DFT results

According to ωB97X-D3(BJ), the gas-phase silylation NbCp(CO)4 + SiH4 → Nb(SiH3)(CO)4 + CpH (remark: an atom bridges the metal and another atom in the product) has a r_Nb–Si (new bond in product 1) of 2.40 Å, a Mayer bond order of the new Nb-Si bond in the first product of 1.02 and a partial atomic charge (Hirshfeld) on Nb in product 1 of 0.31 e.